compound, symmetry, case, functional, remark, result
SrRh2SiGe, I4mm, "As substituting for Ge, 1 in 5", HSE06 hybrid DFT, -, D(E) averaged from about 0.4 eV below to about 0.4 eV above E_F 0.248 states/eV per atom
Cu2AgMg, #139, -, DFT (PBEsol), -, C13 96.72 GPa; C33 136.4 GPa; C44 69.40 GPa; Poisson's ratio (Voigt–Reuss–Hill average) 0.328; longitudinal sound velocity v_l (polycrystalline) 4.632 km/s; polycrystalline transverse sound velocity 2.341 km/s
TiCu2Ni3, Imm2, -, DFT-LDA, -, D(E) averaged from about 0.4 eV below to about 0.4 eV above E_F 0.691 states/eV per atom; TiCu5–TiNi5 mixing energy (F-43m endmembers as reference) 0.283 meV/atom
Sr2CN2F2, P-3m1, "(10-11) surface, 9.6 Å film", r2SCAN+SOC, -, theoretical band gap 3.96 eV
Zr3Al2O, P4132, -, DFT (PBEsol), -, frequency of the lowest Γ-point optical mode (negative values denote imaginary frequencies) 121.8 cm⁻¹
Ti4Pd4Zn, I4/mmm, "(001) surface, 7.6 Å film", vdW-DF-cx, -, work function φ 3.73 eV
AlGa3N3P, #156, -, r2SCAN meta-GGA, -, lattice parameter along the a axis 3.316 Å; unit-cell edge length c 21.93 Å
ordered HgSn2Te0.5S0.5Se2, #65, -, r2SCAN-L, doubtful: it includes the strain energy of another functional's geometry, formation enthalpy -0.28 eV atom⁻¹
orthorhombic Cu2GeSe3, -, "Te_{Se} (next to 2 Cu and 2 Ge), 1 out of 15", r2SCAN meta-GGA, -, lattice parameter along the a axis 3.997 Å; lattice parameter b 11.77 Å; unit-cell edge length c 5.583 Å; average distance from the dopant site to its 4 nearest neighbors 2.603 Å; relative change in mean atomic volume 1.481 %
IrBaCsH6, #216, "neutral V_{Cs}, periodic cell with 72 atoms", DFT (PBEsol), -, cell spin magnetic moment 1 Bohr magnetons; largest single-site spin moment (m_max) 0.073 Bohr magnetons
MnSbS2Cl, #62, -, r2SCAN+rVV10, not the ground state, net spin moment 1.00 μB/atom
Pb3MgS2Se2, #166, -, r2SCAN+rVV10, -, theoretical band gap 0.49 eV
YbPb, P4/mmm, "(101) surface, 5.5 Å film", HSE06 hybrid DFT, doubtful, work function φ 3.42 eV
Li2ZnSiSe2Te2, C2, -, SOGGA, -, atomic volume 24.5 Å^3/atom
Pt2YGe (11-20), #194, film thickness 10.8 Å, r2SCAN+SOC, -, theoretical band gap 0.00 eV
Ta7Mo, Im-3m, "neutral Ta vacancy (next to 8 Ta), 32-atom cell, Ta-rich", DFT (PBEsol), -, formation energy 2.98 eV